DFT results

formula	symmetry	functional	remark	electron mobility at 300 K (mean over directions) [cm²/(V s)]	electron mobility at 300 K (in the basal plane) [cm²/(V s)]	electron mobility at 300 K (along c) [cm²/(V s)]	hole mobility at 300 K (along c) [cm²/(V s)]
MgScNO	P4/mmm	PBEsol on HSE06 bands + spin-orbit coupling	doubtful	470.9	683.4	45.85	38.52